DFT results

formula, space group, case, measured, theory, remark, result
monoclinic SmZrF7, "P21, #4", -, -, PBE0, 4f levels left out, theoretical smallest direct gap 9.24 eV
monoclinic Li2MgPd3In2, "Pm, #6", -, -, r2SCAN meta-GGA, -, enthalpy of formation -0.6 eV/atom
cubic WTe2, "Pa-3, #205", non-spin-polarized, "WTe2 (Pmn21): formation enthalpy -38 kJ/mol, or -0.131 eV/atom (single crystal, 298.15 K, fluorine combustion calorimetry)", r2SCAN+rVV10, -, enthalpy of formation 0.4 eV/atom
orthorhombic Sr2CoRuO6, "Cmc21, #36", "double counting: fixed, kelvin: 600", -, "PBEsol+DMFT at 600 K with a fixed double counting, paramagnetic", -, DMFT spectral gap in the paramagnetic state 0.0 eV; largest persistent on-site moment along one axis in the paramagnetic DMFT solution 2.0 Bohr magnetons; largest instantaneous local magnetic moment along one axis from DMFT 2.36 Bohr magnetons
orthorhombic PaTaN3, "Pnma, #62", -, -, r2SCAN meta-GGA, -, enthalpy of formation -1.5 eV/atom
monoclinic Ag3FeCl6, "P21/c, #14", -, -, r2SCAN+rVV10, -, crystallographic density D_x 4.68 g/cc; energy relative to competing phases 2 meV atom⁻¹; cohesive energy 3.09 eV/atom
tetragonal LaSn2, "I41/amd, #141", -, -, DFT (PBE), -, net magnetization 0.0 Bohr magnetons per atom
hexagonal GdRh5H3, "P-6m2, #187", -, -, r2SCAN meta-GGA, -, shear modulus 58 GPa; modulus of elasticity 156 GPa